DFT results

MnP-type NiSi(010) with 7.9 F atoms per nm², deposited at random and annealed, mean of 2 samples, 114 Å² surface cell by DFT (r2SCAN) → mean Ni-F bond length between added atoms and the substrate 2.13 Å, mean Si-F bond length between added atoms and the substrate 1.60 Å